TM gives a V(Ru)⁰ center (site 2 of 2) in cubic Ti₆Ru₇Al₁₆ (Fm3̄m) (29-atom cell, μ_i = μ_i(pure element)) (remark: doubtful: it includes the strain energy of another functional's geometry) an E_form of 2.14 eV.
DFT (PBEsol) gives the (10-10) surface of MnNi3Zn2 (P-3m1) (10.4 Å film) a surface energy of 2.13 J/m².
MACE-MPA-0 (machine-learned potential) gives hexagonal ScCu₃Ga₂ (P6₃/mmc) a softest optical mode frequency at q = 0 (negative if unstable) of 38.96 1/cm.
r2SCAN+D3(BJ) predicts that Br substituting for Se (site 1 of 2) in MgGaAlSe2Te2 (P1) (1 in 10) has a total spin moment per cell of 1 Bohr magnetons and a maximum site-projected spin moment of 0.253 Bohr magnetons.
DFT (r2SCAN) predicts that the (110) surface of HfFeIrGa (F-43m) (4.3 Å film) has an electronic density of states near the Fermi level (within about 0.2 eV) of 0.707 states/eV per atom, a spin polarization P close to the Fermi level of -46.43 % and a maximum site-projected spin moment of 2.570 Bohr magnetons.
HSEsol predicts that the (110) surface of Ir2Si (Fm-3m) (11.9 Å film) (remark: doubtful) has an electronic density of states near the Fermi level (within about 0.2 eV) of 0.455 states/eV per atom.
DFT (r2SCAN) predicts that Cd substituting for In (14-fold site) in ZrTiPd2Cu2In2 (P-4m2) (1 in 8) has a length of lattice vector a of 4.516 Å, a unit-cell parameter c of 6.433 Å, a mean dopant-site bond length (CN = 14) of 2.979 Å and a relative change in volume per atom of -0.143 %.
LAK gives monoclinic Tl₅BiSe₄ (C2/m) (remark: doubtful: it includes the strain energy of another functional's geometry) a ΔE_f of -0.46 eV per atom.